DFT results

With HSE06-D3(BJ)//r²SCAN+rVV10, we obtain for the reaction O-H* + Ru(tmm)(CO)3 → O-Ru(CO)3(tmm·H)* (Ru(tmm)(CO)3 = tricarbonyl(trimethylenemethane)ruthenium) on La$_{2}$O$_{3}$(0001) (hexagonal, hydroxylated, 10.0 OH/nm²) (slab cell with a surface area of 1.20 nm²) (remark: not checked against measurements; the slab has a lower form; the surface has many forms, and lower ones may exist) a final-state energy with products adsorbed, relative to reactants at infinite separation of -0.32 eV.
Calculations on the reaction PH2(tBu) → PH(tBu)* + H* (PH2(tBu) = (tert-butyl)phosphine) on dimerized (100) face of Si$_{0.5}$Ge$_{0.5}$ (2×1 reconstruction, every dimer atom singly H-terminated) (slab cell with a surface area of 1.22 nm²) with optB88-vdW//r²SCAN+rVV10 (remark: not checked against measurements; one random arrangement of the alloy) yield a final-state energy with products adsorbed, relative to reactants at infinite separation of -0.55 eV.